GaAl₃Cd₄As₄O₄ (P1, triclinic) by r2SCAN+D3(BJ)-ATM → average electron effective mass 0.12 m0
CdB₂PbO₆ (R3̄, rhombohedral) by r²SCAN → average electron effective mass 0.51 m0
Sn2Pb3Si3 (Cmm2) by r²SCAN → Debye temperature from elastic constants 204.5 K
BSeCl (Amm2, orthorhombic), -1% axial strain in the [010] direction by LDA → energy relative to the unstrained structure 0.157 meV/atom, uniaxial stress σ (positive in tension) -0.171 GPa
Sn₂LiI₅ (C2, monoclinic) by PBEsol → volume per atom 38 Å^3/atom
Ga4P2AsSb (I-4) by PET-OMAD-S (machine-learned potential) → bulk modulus B 66 GPa
InAlP2 (P-4m2), +1.5% biaxial strain in the (110) plane, other dimensions held by DD-RSH-CAM → calculated band gap 2.2 eV [experiment: Al0.5In0.5P (alloy, F-43m): smallest direct gap = 2.61 eV (film, 6e+17 carriers per cm³, p-type cladding layer in laser structure, photoreflectance)]
MoFe₃La₂C₄ (C222, orthorhombic) by PBEsol → polycrystalline longitudinal sound velocity 5.107 km s⁻¹, transverse acoustic velocity v_T in polycrystalline form 2.547 km s⁻¹, Debye temperature from elastic constants 363.1 K
Ru₂Mo₃Cr (R3̄m, rhombohedral) by r2SCAN+SOC → volume per atom 15 Å^3/atom
ZrHfC (Pmn2₁, orthorhombic) by HSE06 → average DOS within approximately ±0.2 eV of the Fermi level 0.454 states/eV per atom
Ba₅Sb₄O₁₅ (P3̄m1, trigonal) by r²SCAN (remark: without LO-TO splitting) → top zone-centre optical mode 756 cm^-1
V8Ni3Pd (C2/m) by PBEsol → average DOS within approximately ±0.4 eV of the Fermi level 1.044 states/eV per atom, Voigt–Reuss–Hill shear modulus 70.16 GPa, isotropic Young's modulus in the Voigt–Reuss–Hill (VRH) scheme 189.8 GPa, max. Γ phonon freq. (computed cell) 322.6 cm^-1, enthalpy of mixing ΔH_mix from the Fmmm end members V₂Pd and V₂Ni 7.077 meV/atom, Poisson's ratio from the Hill-averaged bulk and shear moduli 0.352
AuK₂As (Cmcm, orthorhombic) by PET-OMAD-S+D3(BJ) (machine-learned potential) → heat of formation -0.5 eV per atom
MgLa2Zn3Al4 (P-4m2) by PET-MAD-S 1.6 (machine-learned potential) → volume per atom 21 Å^3/atom
Al₃ZnCa₂ (R3̄m, rhombohedral) by PBEsol → intrinsic resistivity at 300 K 13 μΩ cm
C15 NbCr2 (Fd-3m), -1.2% uniaxial strain along [110] by AM05 → average DOS within approximately ±0.2 eV of the Fermi level 1.172 states/eV per atom